DFT results

GGA-PBEsol gives a (010)-oriented surface of Ba2IrPdIn4 (Amm2) (d_slab = 4.5 Å) a surface energy γ of 0.86 J m-2.
r²SCAN predicts that V_In^× (site 1 of 2) in ScIn2AlN4 (P2/m) (32-atom simulation cell) (remark: doubtful: the moment doesn't fit the electron count, so bands are partly filled on this k-mesh) has a M_tot per cell of 1.196 Bohr magnetons and a maximum local spin moment of 0.186 Bohr magnetons.
GGA-PBEsol gives the (001) surface of Ni2Cu (I41/amd) (10.5 Å film) a magnetic moment of 0.35 μB per atom.
r²SCAN predicts that a neutral Sr vacancy in SrCaMgPSb (Cmc21) (30-atom cell) has a maximum displacement of a host atom from its unrelaxed position of 0.316 Å.
HSE predicts that a (11-20)-oriented surface of IrCu3 (R-3m) (d_slab = 6.5 Å) has a computed energy gap of 0.00 eV.
GAM predicts that BaCoO2 (P3121) has a magnetic moment of 0.75 μB per atom.
r²SCAN+D3(BJ) gives Hf2Ti2VSe10 (C2/m) a lattice parameter a of 13.75 Å, a b lattice parameter of 3.597 Å, a c-axis lattice parameter of 13.89 Å, a calculated density of 6.251 g cm⁻³, a mean nearest-neighbor separation of 2.568 Å and a conventional unit-cell parameter β of 90.72 degrees.
r²SCAN+D3(BJ) gives O substituting for F in K5H4F (Immm) (1 in 5) a computed largest spacing between adjacent energy levels near the Fermi level of 3.382 eV and a computed electronic gap between occupied and empty levels of 0.692 eV.
GGA-PBEsol predicts that Cd substituting for In (site 1 of 2) in InGaAs2 (Pmm2) (1 in 6) has a computed electronic gap between occupied and empty levels of 0.000 eV.
optPBE-vdW predicts that a neutral Pt vacancy (site 3 of 4) in Mg2Pt9Sn (P4/mmm) (24-atom cell) has a N(E) within ~0.4 eV of EF of 0.739 states/eV per atom.
HSE gives Ge_Bi (site 2 of 4) in SrLa2Bi9 (P4/mmm) (1 out of 18) a N(E) within ~0.4 eV of EF of 0.462 states/eV per atom.
r²SCAN+SOC gives a (110)-oriented surface of HfPdCu (P4/mmm) (d_slab = 7.1 Å) a work function φ of 4.32 eV.
HSE predicts that Pt4Cu (I4/m) (remark: doubtful: it includes the strain energy of another functional's geometry) has a formation energy from the elements of -0.11 eV per atom.
DFT-LDA predicts that Bi_Hf (next to 3 C and 3 N) in Hf3Zr2C2N3 (C2/m) (1 out of 9) has a N(E) within ~0.4 eV of EF of 0.233 states/eV per atom.
MACE-MPA-0 (machine-learned potential) predicts that a neutral Li interstitial in CsRbHgF6 (P3m1) (27-atom cell, from the pure elements) has a formation energy E_f of -5.23 eV.
HSE06+D3(BJ) predicts that Se_Te (site 5 of 7) in Bi2Sb4S2Te7 (P3m1) (1 out of 21) has a computed largest spacing between adjacent energy levels near the Fermi level of 0.270 eV and a computed electronic gap between occupied and empty levels of 0.270 eV.
SCAN gives B_C in Hf2Ti2CN3 (P4/mmm) (1 out of 4) a N(E) within ~0.4 eV of EF of 0.342 states/eV per atom.
DFT-LDA predicts that SnPbSb2O4Cl2 (Amm2) (remark: doubtful: it includes the strain energy of another functional's geometry) has a mixing enthalpy with respect to Cmcm PbSbO2Cl and Cmcm SnSbO2Cl of -0.293 meV/atom.
r²SCAN+SOC gives a (111)-oriented surface of Ba2Sr6Au (Fm-3m) (d_slab = 14.1 Å) a computed energy gap of 0.00 eV.
r²SCAN predicts that Zr_Pt in Pt2B (P63/mmc) (1 out of 16) has a substitution energy E_sub of -1.99 eV.
EV93 predicts that hexagonal Gd2O3 (P-3m1) has a maximum local spin moment of 6.751 Bohr magnetons.
GGA-PBEsol predicts that IrAsTe (Pca21) has a bulk modulus K of 157 GPa.
r²SCAN+SOC gives the (100) surface of MgLaRhGe2 (I-4m2) (10.4 Å film) a N(E) within ~0.2 eV of EF of 0.565 states/eV per atom.
HISS+SOC predicts that a (100)-oriented surface of HfTi2SiO8 (Cmm2) (d_slab = 9.6 Å) has an ionization potential of 9.11 eV.
MACE-MPA-0 (machine-learned potential) gives Sn4Se3STe4 (Cm) (remark: doubtful: it includes the strain energy of another functional's geometry) a mixing enthalpy with respect to P21/m SnSTe and P21/m SnSeTe of 2.219 meV/atom.
GGA-PBEsol gives Ti_Y in YIrGa (Pnma) (1 out of 8) a N(E) within ~0.4 eV of EF of 0.561 states/eV per atom.
PET-OMAD-S (machine-learned potential) gives In substituting for Ge (site 4 of 8) in SnGe8C (Cm) (1 in 24) a substitution energy E_sub of 0.65 eV.
r²SCAN predicts that Mg6TeSe5 (C2/m) has a cell volume per atom of 21.5 A^3/atom.
r²SCAN predicts that Co2PtCu5 (Cmmm) has a N(E) within ~0.4 eV of EF of 0.549 states/eV per atom, a spin polarization near the Fermi level of -48.38 % and a maximum local spin moment of 2.030 Bohr magnetons.
DFT-LDA gives Pb substituting for Al (next to 6 Al and 6 Mn) in MnAl2 (Cmcm) (1 in 24) (remark: not the ground state; doubtful: it includes the strain energy of another functional's geometry) a substitution energy E_sub of 2.49 eV.
vdW-DF3-opt1 gives Ca2PtSi (P21/m) a formation energy from the elements of -0.81 eV per atom.
HISS gives InAl4P2As3 (Cm) a computed energy gap of 2.42 eV.